Simulation summary

Calculations on the gas-phase dissociative ionization e⁻ + TiCl2(OtBu) → TiCl(OtBu)⁺ + Cl + 2 e⁻ with B2GP-PLYP-D3(BJ)//ωB97X-D3(BJ) (remark: not checked against measurements) yield a 0 K thermochemical threshold energy of 11.64 eV.
With B2GP-PLYP-D3(BJ)//ωB97X-D3(BJ), we obtain for the Cl⁻ + RuCl2Br⁺ ion-pair channel of gas-phase RuCl3Br under electron impact (remark: not checked against measurements; a ground state's spin is unsure) a 0 K thermochemical threshold energy of 8.27 eV.
With PBE0-D3(BJ)//ωB97X-D3(BJ), we obtain for the gas-phase dissociative electron attachment e⁻ + dmp → (CH3)2NCH2CH2CH + H⁻ (parent molecule: 3-dimethylaminopropyl radical) (remark: not checked against measurements; a ground state's spin is unsure) a 0 K thermochemical threshold energy of 3.93 eV.
Calculations on the gas-phase dissociative ionization e⁻ + Nb(OMe) → Nb⁺ + OCH3 + 2 e⁻ with r2SCAN-D4//ωB97X-D3(BJ) (remark: not checked against measurements; an atom's spin-orbit lowering may be too small) yield a 0 K thermochemical threshold energy of 11.15 eV.
With PBE0-D3(BJ)//ωB97X-D3(BJ), we obtain for the gas-phase dissociative ionization e⁻ + Ge(CH2SiMe3)Cl3 → GeCl3⁺ + CH2SiMe3 + 2 e⁻ (remark: not checked against measurements) a 0 K thermochemical threshold energy of 11.86 eV.
Calculations on the gas-phase dissociative electron attachment e⁻ + ZnF(OH) → Zn(OH)⁻ + F with B2GP-PLYP-D3(BJ)//ωB97X-D3(BJ) (remark: not checked against measurements) yield a 0 K thermochemical threshold energy of 3.71 eV.
With r2SCAN-D4//ωB97X-D3(BJ), we obtain for the H⁻ + PHF⁺ ion-pair channel of gas-phase PH2F under electron impact (remark: not checked against measurements) a 0 K thermochemical threshold energy of 12.11 eV.
Calculations on dissociative electron capture by gaseous MoOClI to give MoClI⁻ and atomic oxygen with CCSD(T)//ωB97X-D3(BJ) (remark: not checked against measurements; a large triples correction) yield a 0 K thermochemical threshold energy of 4.07 eV.
With CCSD(T)//ωB97X-D3(BJ), we obtain for dissociative electron capture by gaseous (CH2SiH3)2 to give SiH3CHCH2SiH3⁻ and atomic hydrogen (parent molecule: 1,4-disilabutane) (remark: not checked against measurements) a 0 K thermochemical threshold energy of 2.98 eV.
With r2SCAN-D4//ωB97X-D3(BJ), we obtain for the gas-phase ion-pair formation e⁻ + NbO(OMe) → Nb(OMe)⁺ + O⁻ + e⁻ (remark: not checked against measurements) a 0 K thermochemical threshold energy of 12.25 eV.
Calculations on the gas-phase ion-pair formation e⁻ + Mo(tBu)F5 → MoF5⁻ + tBu⁺ + e⁻ with PBE0-D3(BJ)//ωB97X-D3(BJ) (remark: not checked against measurements) yield a 0 K thermochemical threshold energy of 4.43 eV.
Calculations on electron-induced heterolytic cleavage of gas-phase P(OH) into the P cation and the OH anion with B2GP-PLYP-D3(BJ)//ωB97X-D3(BJ) (remark: not checked against measurements) yield a 0 K thermochemical threshold energy of 12.31 eV.
With ωB97M-V//ωB97X-D3(BJ), we obtain for the gas-phase dissociative electron attachment e⁻ + AlClBr2 → AlClBr + Br⁻ (remark: not checked against measurements) a 0 K thermochemical threshold energy of 0.97 eV.
Calculations on the process e⁻ + SeCl(NCO) → SeCl + NCO⁻ (dissociative attachment, gas phase) with CCSD(T)//ωB97X-D3(BJ) (remark: not checked against measurements) yield a 0 K thermochemical threshold energy of -1.09 eV.
With PBE0-D3(BJ)//ωB97X-D3(BJ), we obtain for the gas-phase ion-pair formation e⁻ + SiBr(NMe2)3 → SiBr(NMe2)2⁺ + NMe2⁻ + e⁻ (remark: not checked against measurements) a 0 K thermochemical threshold energy of 9.40 eV.
With r2SCAN-D4//ωB97X-D3(BJ), we obtain for the gas-phase dissociative electron attachment e⁻ + RuCpH(CO) → RuH(CO) + Cp⁻ (remark: not checked against measurements) a 0 K thermochemical threshold energy of 1.96 eV.
Calculations on dissociative electron capture by gaseous C2H to give CH⁻ and atomic carbon (parent molecule: ethynyl radical) with PBE0-D3(BJ)//ωB97X-D3(BJ) (remark: not checked against measurements) yield a 0 K thermochemical threshold energy of 6.34 eV.
Calculations on O-atom loss on electron ionization of gaseous IrO2(OH)2 (products: IrO(OH)2⁺ + O + 2 e⁻) with ωB97M-V//ωB97X-D3(BJ) (remark: not checked against measurements) yield a 0 K thermochemical threshold energy of 12.27 eV.
With ωB97M-V//ωB97X-D3(BJ), we obtain for the reaction C2F5CH=CH2(g) + e⁻ → CF3CFCHCH2(g) + F⁺(g) + 2e⁻ (parent molecule: 3,3,4,4,4-pentafluoro-1-butene) a 0 K thermochemical threshold energy of 21.86 eV.
With r2SCAN-D4//ωB97X-D3(BJ), we obtain for dissociative electron attachment to gas-phase IrO2Br2 yielding O⁻ and IrOBr2 (remark: not checked against measurements) a 0 K thermochemical threshold energy of 2.24 eV.
Calculations on electron-impact ion-pair formation of Cd⁺ and Cl⁻ from gas-phase CdCl with r2SCAN-D4//ωB97X-D3(BJ) (remark: not checked against measurements) yield a 0 K thermochemical threshold energy of 7.41 eV.
With ωB97M-V//ωB97X-D3(BJ), we obtain for the gas-phase ion-pair formation e⁻ + HfEtCl2 → HfCl2⁻ + C2H5⁺ + e⁻ (remark: not checked against measurements) a 0 K thermochemical threshold energy of 9.53 eV.
Calculations on the gas-phase dissociative ionization e⁻ + SiMeI2 → SiI2 + CH3⁺ + 2 e⁻ with r2SCAN-D4//ωB97X-D3(BJ) (remark: not checked against measurements) yield a 0 K thermochemical threshold energy of 12.32 eV.
With B2GP-PLYP-D3(BJ)//ωB97X-D3(BJ), we obtain for dissociative electron capture by gaseous AlH2 to give AlH⁻ and atomic hydrogen (remark: not checked against measurements) a 0 K thermochemical threshold energy of 1.93 eV.